BaCu2SbAs in P4/nmm was studied in r2SCAN, where its density of states at the Fermi level with spin-orbit coupling equals 0.38 per eV per atom.